Computed values

## ZnInGaO₄ (IGZO) (space group R3m, #160), Y-on-Zn substitution, ordered model, charge +1, no free-carrier scattering, 1e20 defects/cm³, 300 K, relaxation-time approximation
HSE06 (partly with r2SCAN force constants) + T-matrix and Boltzmann transport results
remark: the same calculation in r2SCAN missed its lab check on dopants that give free carriers; the defect's scattering is probably a little low; the real, disordered material conducts heat much less well
phonon MFP at 50% thermal conductivity accumulation: 170 nm